Simulation summary

crystal  symmetry  system  functional  remark  result
In2GaAlN2P2  P1  -  MACE-MPA-0 (machine-learned potential)  -  energy of mixing from In3AlN2P2 and Ga3AlN2P2 in the Cm structure -10.91 meV/atom
Sc5Si3  P63/mcm  Cd_Sc defect (15-fold site), 1 in 20  LDA  doubtful: it includes the strain energy of another functional's geometry  substitution energy 1.46 eV